- InScSe<sub>3</sub> in I-4m2, +3% (001) biaxial strain, out-of-plane dimension fixed: DFT (PBEsol) mean nearest-neighbour (NN) spacing 2.644 angstrom, smallest first-neighbour distance of indium 2.575 angstrom, first-shell In bond distance (max.) 2.575 angstrom
- TiCrN2 in Imma: DFT-LDA mean density of states in a window of roughly ±0.4 eV centred on E<sub>F</sub> 0.611 states/eV per atom, spin polarization near the Fermi level 22.98 %, largest local magnetic moment (spin contribution) 2.124 μ_B
- Al2SbAs in P-4m2: DFT (PBE) electron effective mass m* 0.11 m0
- MoIrO<sub>5</sub> in Amm2: PET-OMat-S (machine-learned potential) lowest optical-branch frequency at the BZ center (negative for an imaginary mode) 66.87 cm-1